adlayer of CO on Al-terminated D023-ZrAl3(110), A = 1.47 nm²
functional: rev-vdW-DF2
remark: not checked against measurements
mean adsorption energy (per adsorbate, negative for favorable adsorption) at a surface density of 0.7 nm⁻²: -1.08 eV
mean adsorption energy (per adsorbate, negative for favorable adsorption) at a surface density of 2.0 nm⁻²: -1.05 eV
mean adsorption energy (per adsorbate, negative for favorable adsorption) at a surface density of 4.1 nm⁻²: -0.92 eV
mean adsorption energy (per adsorbate, negative for favorable adsorption) at a surface density of 6.1 nm⁻²: -0.86 eV
mean adsorption energy (per adsorbate, negative for favorable adsorption) at a surface density of 8.2 nm⁻²: -0.84 eV
mean adsorption energy (per adsorbate, negative for favorable adsorption) at a surface density of 10.2 nm⁻²: -0.82 eV

adlayer of cod on Al/Cu-terminated η2-CuAl(001) (axes b < c < a), 1.48 nm² cell, cod: 1,5-cyclooctadiene
functional: RPBE//rev-vdW-DF2
remark: not checked against measurements; a forced packing, past saturation
mean adsorption energy (per adsorbate, negative for favorable adsorption) at a surface density of 3.4 nm⁻²: 0.80 eV
mean adsorption energy (per adsorbate, negative for favorable adsorption) at a surface density of 4.1 nm⁻²: 1.84 eV